DFT results

[PBEsol] tetragonal Cs2AgBiCl6 (cesium silver bismuth chloride) (I4/m), (100) surface plane, d_slab = 3.8 Å: electron affinity = 5.07 eV
[r²SCAN+rVV10] cubic Ca6Mg2O (Fm-3m), chlorine incorporated on the oxygen sublattice, 1/4 substitution: density of electronic states g(E) within roughly 0.4 eV on either side of the Fermi level = 0.742 states/eV per atom
[HSE06] TlGeF2Br (P-1), neutral Tl vacancy, 30-atom cell: calculated max. energy gap near EF = 2.289 eV, calculated energy separation between the highest filled and lowest empty states = 1.482 eV, total magnetic moment per cell = 1 μB, highest spin moment of any atom = 0.189 μB
[r²SCAN+rVV10] tetragonal Sc4CoRu3C8 (I-42m): volume = 11.1 Å^3/atom
[PBEsol] MnNiP (P4/nmm): E_f = -0.60 eV/atom
[LDA] Bi3Sb3S2Te7 (P1), sheet, 1 layer (remark: doubtful): ionization potential (IP) = 5.37 eV
[r2SCAN] orthorhombic Ta2W3C5 (Amm2), neutral missing tungsten atom (site 2 of 2), 30-atom supercell, referenced to the pure elements: formation energy E_f = 5.07 eV
[PET-OMAD-S (machine-learned potential)] Ba3ScBi2O9 (P-3m1), neutral Bi vacancy, 30-atom cell, from the pure elements: formation energy E_f = 8.08 eV
[PET-OMat-S (machine-learned potential)] orthorhombic Ta4TiC5 (Immm): volume = 11.1 Å^3/atom
[HSE06] monoclinic MgSn5Te6 (010) surface (C2/m), d_slab = 6.6 Å (remark: doubtful: it includes the strain energy of another functional's geometry): surface formation energy = 0.43 J m-2
[SevenNet-0 (machine-learned potential)] kesterite-type CZTSe, zirconium incorporated on the tin sublattice, 1/5 substitution: substitution energy E_sub = -1.71 eV
[HSE06] alpha-tantalum hemicarbide: density of electronic states g(E) within roughly 0.4 eV on either side of the Fermi level = 0.180 states/eV per atom
[HSE06] half-Heusler lithium zinc arsenide (110) surface, d_slab = 16.6 Å: electron affinity = 2.82 eV
[PBEsol] orthorhombic ZrTa5C6 (010) surface (Cmmm), d_slab = 6.7 Å: surface formation energy = 1.87 J m-2
[MACE-MPA-0 (machine-learned potential)] monoclinic CrCo5 (C2/m): frequency of the lowest Γ-point optical mode (negative values denote imaginary frequencies) = 161.6 cm-1
[EAM (force field)] orthorhombic AgAuAl (Fmm2): volume = 17.3 Å^3/atom